DFT results

With DFT (r2SCAN), we obtain for Sc4FeAu3 in P4/mmm, no. 123 a shortest Sc–Fe bond length of 2.81 Å and a shortest Sc–Au bond length of 2.91 Å.
With r2SCAN+rVV10, we obtain for Rb4Ce3PaS8 in R-3m, no. 166 a magnetization M of 0.3 Bohr magnetons per atom.
With r2SCAN+U, we obtain for Sr3CrTi2O9 in C2/m, no. 12 a 3d orbital population per Cr atom (occupied states) of 3.9, an occupied Cr 3d band centre relative to the VBM of -3.19 eV, a 3d orbital population per Ti atom (occupied states) of 2.0, an occupied Ti 3d band centre relative to the VBM of -3.61 eV, a 2p orbital population per O atom (occupied states) of 5.1 and an occupied O 2p band centre relative to the VBM of -2.59 eV.
With DFT (r2SCAN), we obtain for YFe4Sb12 in Im-3, no. 204 a magnitude of the spin contribution to the iron magnetic moment in the presence of SOC of 1.29 μB.